Simulation summary

According to GGA-PBEsol, ruthenium substituting for copper at the coincidence interface between Al-terminated θ-CuAl2(001) and Ta-terminated WC-type TaN(0001) (one solute per 1.08 nm² of interface, lattice-matched at 3:15 surface cells with a 15° twist, mismatch strain of 0.1% and -3.7% taken up by TaN) (remark: not checked against measurements; an idealized interface, with no sites tried inside the TaN) has a minimum segregation energy over all sites, relative to a substitutional site in bulk CuAl2 (negative if bound) of -0.53 eV.
According to r²SCAN, Ge on a Cu site at the Σ5 (310)[001] symmetric tilt grain boundary of θ-phase CuAl2 (one solute per 0.91 nm² of boundary area) (remark: not checked against measurements) has a minimum segregation energy over all sites, relative to a substitutional site in bulk CuAl2 (negative if bound) of -0.11 eV.